1. BiGaO3 [#26], (010)-oriented surface, 17.6 Å film: r2SCAN+rVV10 surface energy 1.37 J/m2
2. Ba2TiTaO6 [#225], neutral Ba-site vacancy, 40-atom cell, from the pure elements: r²SCAN formation energy 3.48 eV